Computed values

1. GeSb2Te4, sheet: r²SCAN (remark: doubtful) electron affinity 4.82 eV
2. ZrSnP2Cl2, atomically thin sheet: GGA-PBEsol (remark: doubtful) electron affinity 5.50 eV
3. PbSe, atomically thin sheet: GGA-PBEsol electron affinity 3.29 eV
4. TiSeTe, atomically thin sheet: r²SCAN (remark: doubtful) electron affinity 5.21 eV
5. In5GaTe2Se4, atomically thin sheet, ε_biax = -3% in plane: revPBE (remark: doubtful) electron affinity 3.59 eV
6. BiSc5Se2Te7, atomically thin sheet: HSE (remark: doubtful) electron affinity 4.56 eV
7. ZrSnS4, atomically thin sheet, uniaxially strained in-plane by +1.6%, normal to a shortest lattice vector: rev-vdW-DF2 electron affinity 6.59 eV
8. Hf3ZrSe8, sheet, +2.25% biaxial strain in its plane: PBE0@PBE electron affinity 4.25 eV
9. CuBr, sheet, on the lattice of CuI: GGA-PBE electron affinity 3.81 eV
10. ZrSSe, atomically thin sheet: GGA-PBEsol (remark: doubtful) electron affinity 5.24 eV
11. InSe, atomically thin sheet, ε_biax = -1% in plane: HSE electron affinity 4.13 eV
12. ordered W0.5Mo0.5S2, atomically thin sheet: GGA-PBE electron affinity 4.14 eV
13. Ga3Te2Se, sheet: PBE0@PBE (remark: doubtful) electron affinity 3.21 eV
14. In2GaSe2S, atomically thin sheet: PW91 electron affinity 4.44 eV
15. Ge2BiSb3Te8, atomically thin sheet: PBE0@PBE (remark: doubtful) electron affinity 3.80 eV
16. HfSe2, atomically thin sheet, keeping the TiSe2 lattice: HSEsol (remark: doubtful: this k-mesh is coarse for a metal) electron affinity 5.06 eV
17. ordered Hf0.5Ti0.5Se2, atomically thin sheet, +4% uniaxial strain along the shortest lattice vector, other dimensions fixed: r²SCAN electron affinity 5.41 eV
18. Sc2Ge2S5, atomically thin sheet: r²SCAN electron affinity 5.00 eV
19. CdPb5O6, atomically thin sheet, +1% in-plane uniaxial strain perpendicular to the shortest lattice vector, other dimensions fixed: PW91 electron affinity 2.32 eV
20. ordered GeAs0.5P0.5, atomically thin sheet: GGA-PBE (remark: doubtful) electron affinity 3.85 eV
21. MoS2, atomically thin sheet, keeping the MoSe2 lattice: GGA-PBEsol electron affinity 4.79 eV
22. Sn2GeSe6, atomically thin sheet, ε_biax = +6% in plane: DFT-LDA electron affinity 5.88 eV
23. NbOI2, atomically thin sheet: r²SCAN electron affinity 4.26 eV
24. HfZrSiGeTe8, atomically thin sheet, uniaxially strained by +1% along a shortest lattice vector: r²SCAN (remark: doubtful) electron affinity 4.01 eV